* silver aluminium telluride (AgAlTe₂) (space group P3m1): MACE-MPA-0+D3(BJ) (machine-learned potential) bulk modulus 56 GPa
* Ti3RuPt2Fe3Al3 (space group Imm2): PET-OMat-S (machine-learned potential) bulk modulus 194 GPa
* BaSr₂Y (space group P4/mmm): MACE-MPA-0 (machine-learned potential) bulk modulus 17 GPa
* AsBr₂Ca₃I (space group P4/mmm): SevenNet-0 (machine-learned potential) bulk modulus 37 GPa
* BrCl₂HNa₄ (space group P2/m): PBEsol bulk modulus 23 GPa
* BaI₂Pt₂Sr₃ (space group Pm): r2SCAN bulk modulus 31 GPa
* Ti6In2N (space group Fm-3m): PET-OMAD-S (machine-learned potential) bulk modulus 126 GPa
* AlGaRu₂ (space group Fm3̄m): PBEsol bulk modulus 226 GPa
* Br₂H₂I₃In (space group P1): rVV10 bulk modulus 9 GPa
* Au₃RhTi₄ (space group I4/mmm): r2SCAN bulk modulus 170 GPa
* BiIPb₂ (space group R3̄m): PBEsol bulk modulus 34 GPa
* Ga₂InSb₃ (space group Imm2): PBEsol bulk modulus 48 GPa